{"formula": "tetragonal VMo₂W₃", "sg": "P4/mmm, #123", "xc": "MACE-MPA-0 (machine-learned potential)", "volume per atom [Å3/atom]": 15.5}